compound; space group; theory; heat of formation [eV per atom]
TaPd; R-3m; RPA@r2SCAN; -0.1